[r2SCAN+rVV10] monoclinic Ca5ZnO6 [C2], (20-1) surface: surface energy per unit area = 0.90 J/m2
[r²SCAN] hexagonal TmAgPb [P-62m], (21-31) surface: surface energy per unit area = 1.02 J/m2
[r²SCAN] tetragonal Mg2FeIr5B2 [P4/mbm], (310) surface: surface energy per unit area = 2.37 J/m2
[r2SCAN+rVV10] TaMo [Pm-3m], (110) surface: surface energy per unit area = 3.23 J/m2
[r²SCAN] hexagonal Th2Mn12P7 [P-6], (10-10) surface: surface energy per unit area = 1.49 J/m2
[r2SCAN+rVV10] hexagonal CsK2 [P63/mmc], (20-21) surface: surface energy per unit area = 0.13 J/m2
[r²SCAN] Pr2ErSi2 [P4/mbm], (100) surface: surface energy per unit area = 1.20 J/m2
[r²SCAN] triclinic HfWO4 [P-1], (1-11) surface: surface energy per unit area = 1.45 J/m2
[r²SCAN] Mg2HfIn3 [P4/mmm], (103) surface: surface energy per unit area = 0.70 J/m2
[r²SCAN] tetragonal Ti4CO [I41md], (112) surface: surface energy per unit area = 2.42 J/m2
[r²SCAN] orthorhombic MgIn2GeN4 [Pmn21], (230) surface: surface energy per unit area = 1.63 J/m2
[r²SCAN] tetragonal Mn2Pd3 [I4/mmm], (107) surface: surface energy per unit area = 1.61 J/m2
[r²SCAN] tetragonal Dy2InGe2 [P4/mbm], (201) surface: surface energy per unit area = 0.94 J/m2
[r²SCAN] tetragonal Cd4ZnTe5 [I-4], (130) surface: surface energy per unit area = 0.37 J/m2
[r²SCAN] hexagonal Mg13In3 [P-6m2], (10-10) surface: surface energy per unit area = 0.65 J/m2
[r²SCAN] monoclinic NaHf3N4 [C2/m], (201) surface: surface energy per unit area = 1.41 J/m2
[r²SCAN] monoclinic Fe3Pt7 [C2/m], (11-1) surface: surface energy per unit area = 1.71 J/m2
[r2SCAN+U] orthorhombic CuNiMnO4 [Imma], (110) surface: surface energy per unit area = 1.20 J/m2
[r²SCAN] orthorhombic La8Ir24Ga15Al [Cmm2], (110) surface: surface energy per unit area = 1.61 J/m2
[r2SCAN+rVV10] tetragonal MgCd4S5 [I-4], (310) surface: surface energy per unit area = 0.78 J/m2
[r²SCAN] orthorhombic ZrPdGa2 [Pnma], (010) surface: surface energy per unit area = 1.66 J/m2
[r²SCAN] monoclinic Ba5Bi5O13 [C2], (113) surface (remark: may be polar): surface energy per unit area = 0.45 J/m2
[GGA-PBEsol] Ir2Si [Pnma], (111) surface: surface energy per unit area = 2.57 J/m2
[r²SCAN] double perovskite Ba2MnMoO6 [Fm-3m], (331) surface (remark: may be polar): surface energy per unit area = 1.02 J/m2